Computed values

- AlBrI2 in Cm: DFT (LDA) (remark: without LO-TO splitting) highest Γ-point phonon frequency 432 1/cm
- trigonal Pb2SnS2Te in P-3m1, at p = 2 GPa: DFT-PBEsol cell volume per atom 26 A^3/atom
- zincblende BeS in F-43m, under biaxial strain of +1% in the (110) plane: sX-LDA minimum optical phonon frequency ω_min at the Γ point (imaginary modes negative) 574.2 1/cm
- Au3NbSe2Te2 in Cmm2: PET-OMAD-S (machine-learned potential) shear modulus (VRH average) 16.45 GPa, Hill-averaged Young's modulus 42.11 GPa, polycrystalline Poisson's ratio ν (Hill average) 0.280, longitudinal wave speed cL in a polycrystal 2.610 km s⁻¹, S-wave velocity of the polycrystalline material 1.443 km s⁻¹, Debye temperature (elastic) 156.1 K
- monoclinic Rh3Pt6ZnCd2 in C2/m: DFT-PBEsol cell volume per atom 15 A^3/atom
- rhombohedral Zr2CO in R-3m: DFT-HSE06 Debye temperature (elastic) 595.1 K
- CrB-type YGe in Cmcm, -3.6% uniaxial strain along [100]: DFT-r2SCAN (remark: without LO-TO splitting) highest Γ-point phonon frequency 213 1/cm
- MgCd2STe2 in P3m1: DFT-r2SCAN average electron effective mass 0.15 mₑ